Calculated properties

amorphous HfO2 surface bearing 6.7 OH groups per nm², reaction Hf(NMe2)4 → HfC8H24N4(H)* (in which the surface's O-H bond parts, with what it took from the surface in brackets; Hf(NMe2)4 = tetrakis(dimethylamido)hafnium) at a full inhibitor layer of butyltrihydroxysilane (bound by Si(nBu)(OH)3 + OH* → SiC4H11O3* + H2O; 4.2 per nm²), in-plane cell area 1.19 nm², pressure of the gas 10 Pa | transition-state theory on r²SCAN+rVV10 (remark: not checked against measurements; from a constrained structure, not a true saddle; one patch of a glass that a learned potential made; the product can fall back, so it assumes a further step that takes 1 s; the reference layer relaxed to a lower form; the top may be a constrained point on the way into the layer; with estimated vibrations) | log10 of the net rate per site in s⁻¹, ignoring competing reactions (150 °C): -9.7 | log10 of the net rate per site in s⁻¹, ignoring competing reactions (250 °C): -11.4 | log10 of the net rate per site in s⁻¹, ignoring competing reactions (350 °C): -12.9
bare TiN(100) surface, reaction RuCpEt(CO)2 → Ru(C5H5)Et(CO)* + CO* (RuCpEt(CO)2 = dicarbonyl(cyclopentadienyl)(ethyl)ruthenium) at a full inhibitor layer of butanethiol (bound by BuSH → C4H9S* + ½ H2; 5.6 per nm²), in-plane cell area 1.78 nm², pressure of the gas 10 Pa | transition-state theory on optB88-vdW//r²SCAN+rVV10 (remark: not checked against measurements; a structure isn't fully relaxed; from a constrained structure, not a true saddle; its electronic state is in doubt; other bonds change too; the reference layer relaxed to a lower form; with estimated vibrations) | log10 of the rate constant of the reaction from the adsorbed state in s⁻¹ (250 °C): -41.9
amorphous SiO2 surface bearing 4.1 OH groups per nm², reaction O-[C3H9Si]* + Cu(dmap)2 → O-Cu(dmap)* + [C3H9Si]dmap (Cu(dmap)2 = bis(1-dimethylamino-2-propoxo)copper) at a full inhibitor layer of (dimethylamino)trimethylsilane (bound by SiMe3(NMe2) + H* → SiC3H9* + C2H7N; 2.8 per nm²), less one molecule per cell,, in-plane cell area 1.45 nm², pressure of the gas 10 Pa | transition-state theory on ωB97M-V//r²SCAN+rVV10 (remark: not checked against measurements; an unconfirmed saddle; one patch of a glass that a learned potential made; the slab has a lower form; with estimated vibrations) | log10 of the net rate per site in s⁻¹, ignoring competing reactions (150 °C): -12.2 | log10 of the net rate per site in s⁻¹, ignoring competing reactions (250 °C): -10.5 | log10 of the net rate per site in s⁻¹, ignoring competing reactions (350 °C): -9.3